Within PBEsol, the band of the O-H stretch of weakly hydrogen-bonded OH bonded to Si (the higher in wavenumber of 2 such; 2 modes per cell) at the reacting site before the step O-H* + SiH3(NiPr2) → O-SiH3* + HNiPr2 on Q³ α-cristobalite SiO2(101) surface (4.9 SiOH nm⁻²) (cell area 1.6 nm²) (remark: such values missed their lab check in r2SCAN+rVV10) is found to have an intensity-weighted mean harmonic frequency of 3588 1/cm.